Simulation summary

Interstitial O in zinc-blende AlP (F-43m) (charge -2) was studied in HSE06, where its on-site force constant of O (in any direction) equals 11.3 eV/Å².

Interstitial oxygen in zincblende InP (F4̄3m, cubic) (zero net charge) was studied in r2SCAN (remark: rough, as an atom is too loosely held to be harmonic), where its on-site force constant of O (softest direction) equals 0.8 eV/Å², its on-site force constant of O (intermediate direction) equals 4.0 eV/Å² and its on-site force constant of O (stiffest direction) equals 42.3 eV/Å².

Within PBEsol, O on As's site in zinc-blende GaAs (F-43m) (charge +1) is found to have an on-site force constant of O (softest direction) of 3.3 eV/Å², an on-site force constant of O (intermediate direction) of 9.8 eV/Å² and an on-site force constant of O (stiffest direction) of 9.8 eV/Å².

Arsenic-site oxygen in c-AsB (-1 charge state with 2 unpaired electrons, O displaced from the lattice site on relaxation) was studied in r2SCAN, where its on-site force constant of O (softest direction) equals 5.3 eV/Å², its on-site force constant of O (intermediate direction) equals 10.9 eV/Å² and its on-site force constant of O (stiffest direction) equals 38.3 eV/Å².